| Compound | Case | Method | Remark | Result |
|---|---|---|---|---|
| bare Rh(111) | O atom (bonded to H and C, and to Rh of the surface) of intact adsorbed CF3COOH, coverage 1.01 per nm² | PBEsol ΔSCF on r²SCAN+rVV10 geometries | not checked against measurements | binding-energy shift ΔEb of the O 1s photoemission peak after adding the work function of the surface without adsorbates, taking O attached to H and C in gas-phase CF3COOH as zero -3.63 eV |
| a-HfO2/a-Al2O3 stack | Al atom (bonded to 4 O at 1.75 to 1.77 Å; 2.1 Å into the amorphous Al2O3 from the interface) in a stack | PBEsol ΔSCF on HSE06 geometries | atoms' shifts narrowly missed their lab check; one small model of the interface; the frozen core made Al's shifts 12% off in test molecules | Al 2p core-level shift with respect to the mean binding energy in the a-Al2O3 interior -0.29 eV; initial-state (IS) term of the Al 2p core-level shift (CLS) with the mean line inside the amorphous Al2O3 taken as zero -0.23 eV; Al 2p binding-energy shift due to final-state effects (reference: average line inside the amorphous Al2O3 film) -0.06 eV |
| polar orthorhombic (Pca21) HfO2 with Y on 6.25% of the cation sites, Sc on 6.25% of the cation sites and compensating vacancies on 3.12% of the O sites | stress-free, one quasi-random Hf28Y2Sc2O62 cell, single domain, axis 1 the long one and 3 along the polarization as counted from fluorite | r²SCAN+rVV10 | not checked against measurements | piezoelectric charge constant d33 -1.7 pm/V; piezoelectric charge constant d31 -1.0 pm/V; piezoelectric charge constant d32 -2.2 pm/V; piezoelectric charge constant d15 -0.6 pm/V; piezoelectric charge constant d24 7.2 pm/V; d33,f of a substrate-clamped film along the c axis -2.73 pm/V |
| H3O⁺-assisted hydrolysis of Si(OH)2F–CH3 (a cluster mimicking low-k organosilica) at the Si–C bond in water | associative attack at 1 molar etchant, with 3 more water molecules included explicitly | B3LYP-D4/C-PCM | this method missed its lab check; probably too high, as the hydronium must stay beside the bond | ΔG at 25 °C from the lower to the upper of the two points defining the ωB97M-V barrier 206.3 kJ mol⁻¹ |
| Hf on Ru's site in amorphous Ru50Ta50 | mean over sites | r²SCAN | not checked against measurements; a learned potential made the glass; only 2 sites gave a value; sites were chosen for an easy hop of the host's atom | solute–vacancy binding energy for an adjacent Ru vacancy (positive = attraction) 0.26 eV; Em into a neighbouring V_Ru 0.25 eV |
| beta-dimolybdenum nitride | at the r2SCAN equilibrium geometry | r²SCAN + Boltzmann transport with a constant mean free path | this method missed its lab check; the lattice has imaginary phonons at 295 K in one or more functionals | initial slope dρ_H/dB of the ordinary Hall resistivity for B ∥ a at 295 K (negative if electron-like) -1.37 ×10⁻¹⁰ m³/C; ordinary part of the weak-field Hall coefficient at 295 K for H//c (RH < 0 if electron-like) -1.73 ×10⁻¹⁰ m³/C; orientationally averaged weak-field ordinary Hall coefficient at 295 K -1.49 ×10⁻¹⁰ m³/C |
| gas-phase reaction GaHF2 → GaHF + F | - | ωB97M(2)//PBE0-D3(BJ) | not checked against measurements | bond dissociation enthalpy at 298 K 531.5 kJ mol⁻¹ |
| Cl solute at the Ir(111)∥bcc-Ta(110) CSL interface | most stable site, 1 solute atom per 0.77 nm² of interface area, commensurate at 6:5 surface cells, rotation 19.5°, ε(Ta) = 0.8% and -1.3% | r²SCAN | an idealized interface, with no sites tried inside the Ta | distance from the Cl solute to the nearest Ta atom 2.34 angstrom; net atomic charge of the Cl solute (Bader) -1.14 e; atomic volume of the Cl solute (Voronoi) 14.2 Å3 |
| HF attack on SiCl(OH)2-Cl with Si–Cl cleavage in water | associative attack at 1 molar etchant, with 3 more water molecules included explicitly | ωB97M-V/SMD//B3LYP-D4 | this method missed its lab check | ΔGRC relative to isolated reactants (T = 25 °C) 16.5 kJ mol⁻¹; relative Gibbs free energy of TS1 (Si-F bond forming and 2 H transfers, 25 °C, separated reactants set to zero) 44.7 kJ mol⁻¹; free energy of the adduct intermediate relative to the isolated reactants at 25 °C -2.2 kJ mol⁻¹; Gibbs free energy change ΔG on going from the separated reactants to the second TS (Si–Cl scission) at 25 °C -1.3 kJ mol⁻¹; ΔG of the product complex vs. separated reactants (25 °C) -33.2 kJ mol⁻¹ |
| short-circuited W(110)/Pca2_1-Hf0.5Zr0.5O2(001)/W(110) heterostructure | 8 cation planes thick, ordered alloy, bcc W strained to fit the film, abrupt single-domain model, polarization counted from cubic fluorite, with 1/2 O removed for each outermost cation at its top interface, polarized away from the top interface | r²SCAN+rVV10 | not checked against measurements | out-of-plane internal field E_int in the film (positive if parallel to the polarization) 1.7 MV/cm |
| vacancy-compensated Li-doped wurtzite Zn0.67Mg0.33O (Li on 8.33% of cation sites, vacancies on 4.17% of O sites) | fully relaxed Zn28Mg16Li4O46 supercell, one special quasi-random structure | LDA | not checked against measurements | a 3.217 angstrom; c-axis length 5.102 angstrom |
| silicon vacancy defect on the (211)-oriented surface of CuAl2-type Ta2Si terminated by Si atoms | surface atoms displaced to the lowest-energy structure found in the as-cut cell | r²SCAN | not checked against measurements; this form of the face wouldn't be stable in equilibrium | ν0 across [-111] from the Vineyard formula 41 THz; size of the imaginary frequency along the reaction coordinate at the transition state, jump across [-111] 2.5 THz |